When the Mg5Rh6Te (010) surface in Cmmm (6.6 Å film) is calculated with PET-OMat-S (machine-learned potential), the surface energy is 1.50 J/m2.
We ran LDA on the rutile MgF2 (110) surface (13.1 Å film) and found that its surface energy is 0.94 J/m2.